1. gaseous Hf(NMe2)3(OH)⁺, doublet, cation of: tris(dimethylamido)(hydroxo)hafnium: ωB97X-D3(BJ) maximum integrated Hirshfeld spin density on one dimethylamino group 0.91, Hirshfeld fragment spin population ρ_spin of the hydroxo ligand 0.00
2. gaseous Hf(NMe2)3(OH)⁻, doublet, anion of: tris(dimethylamido)(hydroxo)hafnium: ωB97X-D3(BJ) (remark: more diffuse functions might bind the anion more; the ion is at best metastable) maximum integrated Hirshfeld spin density on one dimethylamino group 0.18, Hirshfeld fragment spin population ρ_spin of the hydroxo ligand 0.10